Calculated properties

Q: What does r²SCAN give for a (311)-oriented C15 GdRh2 surface (terminated by Rh over Gd)?
A: The work function is 3.85 eV.

Q: What does r²SCAN give for a (20-1)-oriented Ta12NbO33 surface (#5) (terminated by O over O (out of TaO), O, Nb and TaO)?
A: The work function is 6.86 eV.

Q: What does r²SCAN give for a (110)-oriented Hf3Si2 surface (#127) (terminated by half a plane of Si over Hf2Si2)?
A: The work function is 4.61 eV.

Task: estimate the r²SCAN result for a (211)-oriented Y4Si3 surface (#220) (terminated by half a plane of Y over Y and Si).
Answer: work function 2.92 eV

Q: What does r²SCAN give for the (100) surface of Nb3Cr3N (Fd-3m) (ending in Cr2N2 over 2 Cr)?
A: The work function is 3.87 eV.

Task: estimate the r²SCAN result for a (001)-oriented BaPtSn3 surface (#107) (terminated by Pt over 2 Sn).
Answer: work function 4.90 eV

Task: estimate the r²SCAN result for a (210)-oriented Zr4Cr4Si7 surface (#139) (terminated by Zr (out of ZrSi) over ZrSi2).
Answer: work function 4.09 eV

Task: estimate the r²SCAN result for a (001)-oriented Ni2MnGa surface (#139) (terminated by MnGa over 2 Ni).
Answer: work function 4.12 eV

Task: estimate the r²SCAN result for a (101)-oriented MnFeAl4 surface (#123) (terminated by 2 Al over MnFe).
Answer: work function 4.33 eV

Q: What does r²SCAN give for a (110)-oriented TmMn12 surface (#119) (terminated by TmMn2 over 2 Mn)?
A: The work function is 3.60 eV.

Task: estimate the r²SCAN result for a (100)-oriented Ba4YPt3O12 surface (#12) (terminated by BaO over 2 O).
Answer: work function 4.43 eV

Task: estimate the r²SCAN result for a (10-10)-oriented Nb3S4 surface (#176) (terminated by Nb over S).
Answer: work function 3.59 eV

Task: estimate the r2SCAN+rVV10 result for a (100)-oriented LiLaBi2 surface (#129) (terminated by LiLaBi2 over LiLaBi2).
Answer: work function 3.88 eV

Q: What does r²SCAN give for the (11-21) surface of GdRh3B2 (P6/mmm) (ending in Rh over GdRh2B2)?
A: The work function is 4.12 eV.

Task: estimate the r²SCAN result for a (001)-oriented Ca3YTi4O12 surface (#6) (terminated by 2 O over Ca).
Answer: work function 3.38 eV

Q: What does r²SCAN give for a (001)-oriented LaMgNiSn2 surface (#129) (terminated by half a plane of Sn over 2 Mg)?
A: The work function is 4.79 eV.